DFT results

| crystal | symmetry | system | method | remark | result | lab value |
|---|---|---|---|---|---|---|
| MoV | Pm-3m, no. 221 | - | DFT-LDA | - | mean density of states in a window of roughly ±0.2 eV centred on EF 0.626 states/eV per atom; mean carrier speed at the Fermi energy 7.236 10⁵ m/s; polycrystalline shear modulus in the Voigt-Reuss-Hill approximation 81.01 GPa; E_VRH 219.8 GPa; C11 432.8 GPa; C12 166.5 GPa | - |
| Ru2Al3 | I4/mmm, no. 139 | -1.5% biaxial strain in the (110) plane | GGA-PBEsol | - | mean density of states in a window of roughly ±0.2 eV centred on EF 0.265 states/eV per atom; energy difference ΔE with respect to the unstrained lattice 7.669 meV atom⁻¹; half-trace of the in-plane stress tensor (compression negative) -6.355 GPa | - |
| B19 MoRh | - | - | GGA-PBEsol | - | mean density of states in a window of roughly ±0.2 eV centred on EF 0.771 states/eV per atom; mean carrier speed at the Fermi energy 5.169 10⁵ m/s | - |
| Sr2AuO4 | I4/mmm, no. 139 | - | HISS | - | mean density of states in a window of roughly ±0.2 eV centred on EF 0.043 states/eV per atom | - |
| η-AuSn4 | Ccce, no. 68 | +1.6% uniaxial strain along [001] | AM05 | - | mean density of states in a window of roughly ±0.2 eV centred on EF 0.454 states/eV per atom | - |
| BaSrSn2Se6 | Amm2, no. 38 | - | PBEsol+D3(BJ) | - | mean density of states in a window of roughly ±0.2 eV centred on EF 0.223 states/eV per atom | - |
| BaScMg | Imma, no. 74 | - | MS-PBEl | - | mean density of states in a window of roughly ±0.2 eV centred on EF 1.279 states/eV per atom | - |
| Ti2NbSn | Cmcm | - | DFT-LDA | - | mean density of states in a window of roughly ±0.2 eV centred on EF 0.938 states/eV per atom | - |
| InSn | P4/mmm | - | GGA-PBEsol | - | mean density of states in a window of roughly ±0.2 eV centred on EF 0.554 states/eV per atom; direction-averaged Drude plasma frequency 9.896 eV; ab-plane unscreened plasma frequency 10.28 eV; c-axis Drude plasma frequency 9.089 eV; orientationally averaged ρλ figure of merit 7.266 10⁻¹⁶ Ω m²; ρλ figure of merit for basal-plane transport 6.865 10⁻¹⁶ Ω m² | - |
| Pb3Si | Pmma, no. 51 | - | HSE06 hybrid DFT | - | mean density of states in a window of roughly ±0.2 eV centred on EF 0.197 states/eV per atom; polycrystalline shear modulus in the Voigt-Reuss-Hill approximation 14.95 GPa; E_VRH 39.46 GPa; ν (Hill average) 0.319; longitudinal wave velocity of the polycrystalline aggregate 2.721 km s⁻¹; aggregate shear-wave velocity VS 1.402 km s⁻¹ | - |
| TiAu2Zn | P4/mmm, no. 123 | on the lattice of ScAu2Zn | HISS | - | mean density of states in a window of roughly ±0.2 eV centred on EF 0.374 states/eV per atom; spin polarization around the Fermi energy 10.62 %; largest atomic spin magnetic moment 1.101 Bohr magnetons | - |
| TiTaC2 | R3m, no. 160 | - | HSE06 hybrid DFT | - | mean density of states in a window of roughly ±0.2 eV centred on EF 0.345 states/eV per atom; mean carrier speed at the Fermi energy 4.560 10⁵ m/s | - |
| ordered Pb2Si0.5Ge2.5 | Cm, no. 8 | - | r2SCAN meta-GGA | - | mean density of states in a window of roughly ±0.2 eV centred on EF 0.103 states/eV per atom | - |
| ScSn | Cmcm, no. 63 | - | r2SCAN meta-GGA | - | mean density of states in a window of roughly ±0.2 eV centred on EF 0.548 states/eV per atom; mean carrier speed at the Fermi energy 4.542 10⁵ m/s | - |
| Ti3WCN3 | P4/mmm, no. 123 | - | HSE06 hybrid DFT | - | mean density of states in a window of roughly ±0.2 eV centred on EF 0.373 states/eV per atom | - |
| TaO2 | P-3m1, no. 164 | - | SCAN | - | mean density of states in a window of roughly ±0.2 eV centred on EF 0.702 states/eV per atom; mean carrier speed at the Fermi energy 3.119 10⁵ m/s | - |
| Cd5Ag | P4/mmm, no. 123 | - | HSE12s | - | mean density of states in a window of roughly ±0.2 eV centred on EF 0.323 states/eV per atom | - |
| ZrAu2Ga | Fm-3m, no. 225 | on the lattice of ZrCu2Ga | HSE06 hybrid DFT | - | mean density of states in a window of roughly ±0.2 eV centred on EF 0.237 states/eV per atom | - |
| MgHfBi | P4/nmm, no. 129 | - | vdW-DF2 | - | mean density of states in a window of roughly ±0.2 eV centred on EF 0.387 states/eV per atom | - |
| Ir2MnGa | P4/mmm, no. 123 | - | HSE06 hybrid DFT | - | mean density of states in a window of roughly ±0.2 eV centred on EF 0.230 states/eV per atom; spin polarization around the Fermi energy 46.09 %; largest atomic spin magnetic moment 4.211 Bohr magnetons | - |
| LaNiGa | P4/nmm, no. 129 | - | GGA-PBEsol | - | mean density of states in a window of roughly ±0.2 eV centred on EF 0.654 states/eV per atom; C11 133.8 GPa; C12 18.33 GPa; C13 76.23 GPa; C33 76.37 GPa; C44 2.24 GPa | - |
| TaNb2W3 | P4/mmm, no. 123 | - | HSE06 hybrid DFT | - | mean density of states in a window of roughly ±0.2 eV centred on EF 0.598 states/eV per atom | - |
| CaLiBi | I4/mmm | - | HSE12+SOC | - | mean density of states in a window of roughly ±0.2 eV centred on EF 0.125 states/eV per atom | - |
| Ir3Cu | P4/mmm | - | r2SCAN meta-GGA | - | mean density of states in a window of roughly ±0.2 eV centred on EF 0.696 states/eV per atom; mean carrier speed at the Fermi energy 5.395 10⁵ m/s; direction-averaged Drude plasma frequency 7.018 eV; ab-plane unscreened plasma frequency 7.290 eV; c-axis Drude plasma frequency 6.439 eV; orientationally averaged ρλ figure of merit 6.542 10⁻¹⁶ Ω m² | - |
| Ag3Cu2In | P-6m2, no. 187 | - | HSE03 | - | mean density of states in a window of roughly ±0.2 eV centred on EF 0.242 states/eV per atom | - |
| NbRuIrCo | Pmmm, no. 47 | at 3 GPa | GGA-PBEsol | - | mean density of states in a window of roughly ±0.2 eV centred on EF 0.829 states/eV per atom; mean carrier speed at the Fermi energy 4.174 10⁵ m/s | - |
| NbIrTiAl | F-43m, no. 216 | - | GGA-PBEsol | not the ground state | mean density of states in a window of roughly ±0.2 eV centred on EF 1.055 states/eV per atom; mean carrier speed at the Fermi energy 2.524 10⁵ m/s; spin polarization around the Fermi energy -0.74 %; largest atomic spin magnetic moment 1.202 Bohr magnetons | - |
| YCo2Ge2 | I4/mmm, no. 139 | -1.5% biaxial strain in the (001) plane | GGA-PBEsol | - | mean density of states in a window of roughly ±0.2 eV centred on EF 0.536 states/eV per atom; energy difference ΔE with respect to the unstrained lattice 4.608 meV atom⁻¹; half-trace of the in-plane stress tensor (compression negative) -3.614 GPa | - |
| corundum V2O3 | R-3c | +1% biaxial strain in the (11-20) plane | r2SCAN meta-GGA | - | mean density of states in a window of roughly ±0.2 eV centred on EF 0.466 states/eV per atom; spin polarization around the Fermi energy 100 %; largest atomic spin magnetic moment 1.652 Bohr magnetons | unstrained V2O3 (R-3c): ordered moment 1.2 μB (for V) |
| Co2AuSn2 | P3m1, no. 156 | at 3 GPa | revTPSS | - | mean density of states in a window of roughly ±0.2 eV centred on EF 0.768 states/eV per atom; spin polarization around the Fermi energy -38.12 %; largest atomic spin magnetic moment 0.768 Bohr magnetons | - |
| MgRuRhSi | F-43m, no. 216 | - | HSE06 hybrid DFT | - | mean density of states in a window of roughly ±0.2 eV centred on EF 0.216 states/eV per atom; mean carrier speed at the Fermi energy 10.42 10⁵ m/s | - |
| Na2Rh | Fm-3m, no. 225 | - | r2SCAN+SOC | - | mean density of states in a window of roughly ±0.2 eV centred on EF 1.881 states/eV per atom; largest atomic spin magnetic moment 0.819 Bohr magnetons; max. abs. orbital moment on a single atom 0.393 Bohr magnetons | - |